Task: estimate the r2SCAN meta-GGA result for an O atom (bonded to 1 In and 3 Zn; 3.41 Å from the defect) at an O vacancy holding two H (charge +2; as one H on metal and a hydroxyl; the missing O was bonded to 2 In, 1 Ga and 1 Zn; nearest metals In at 2.0 Å, Zn at 2.1 Å, Ga at 2.3 Å, In at 2.8 Å and Zn at 3.2 Å) in glassy InGaZnO₄ (remark: such values missed their lab check; a learned potential made the glass).
Answer: ¹⁷O quadrupole coupling constant (C_Q) 3.72 MHz and EFG tensor asymmetry 0.69